DFT results

1. Hf2ZrZn [P4mm, No. 99]: r²SCAN (remark: metallic, and in good metals electrons carry most of the heat) Pugh ratio (K/G) 2.11, speed of sound (longitudinal) 4.13 km/s, transverse sound velocity 2.23 km/s, average speed of sound 2.49 km/s, Debye temperature T_D 270 K, minimum lattice thermal conductivity 0.64 W/(m·K)
2. ZrNi2Ga5 [I4/mmm]: r²SCAN (remark: metallic, and in good metals electrons carry most of the heat) Pugh ratio (K/G) 1.74, speed of sound (longitudinal) 5.29 km/s, transverse sound velocity 3.01 km/s, average speed of sound 3.35 km/s, Debye temperature T_D 409 K, minimum lattice thermal conductivity 1.1 W/(m·K)
3. La2Rh4CuP3 [P-4m2, No. 115]: r²SCAN (remark: metallic, and in good metals electrons carry most of the heat) Pugh ratio (K/G) 2.72, speed of sound (longitudinal) 5.39 km/s, transverse sound velocity 2.68 km/s, average speed of sound 3.00 km/s, Debye temperature T_D 348 K, minimum lattice thermal conductivity 0.91 W/(m·K)
4. CaBi(BO3)2 [R-3]: r²SCAN Pugh ratio (K/G) 2.14, speed of sound (longitudinal) 5.83 km/s, transverse sound velocity 3.13 km/s, average speed of sound 3.49 km/s, Debye temperature T_D 452 K, minimum lattice thermal conductivity 1.3 W/(m·K)
5. Ca4YPt5 [P4/mmm, No. 123]: r²SCAN (remark: metallic, and in good metals electrons carry most of the heat) Pugh ratio (K/G) 2.38, speed of sound (longitudinal) 3.63 km/s, transverse sound velocity 1.88 km/s, average speed of sound 2.11 km/s, Debye temperature T_D 228 K, minimum lattice thermal conductivity 0.54 W/(m·K)
6. Ce2O3 [P-3m1]: r2SCAN+U Pugh ratio (K/G) 2.82, speed of sound (longitudinal) 5.20 km/s, transverse sound velocity 2.55 km/s, average speed of sound 2.87 km/s, Debye temperature T_D 340 K, minimum lattice thermal conductivity 0.91 W/(m·K)
7. silver chromium disulfide [R3m, No. 160]: r²SCAN Pugh ratio (K/G) 2.61, speed of sound (longitudinal) 5.00 km/s, transverse sound velocity 2.52 km/s, average speed of sound 2.83 km/s, Debye temperature T_D 319 K, minimum lattice thermal conductivity 0.80 W/(m·K)
8. Sc2ZrZn9 [R-3m, No. 166]: r²SCAN (remark: metallic, and in good metals electrons carry most of the heat) Pugh ratio (K/G) 1.83, speed of sound (longitudinal) 5.11 km/s, transverse sound velocity 2.87 km/s, average speed of sound 3.20 km/s, Debye temperature T_D 378 K, minimum lattice thermal conductivity 0.95 W/(m·K)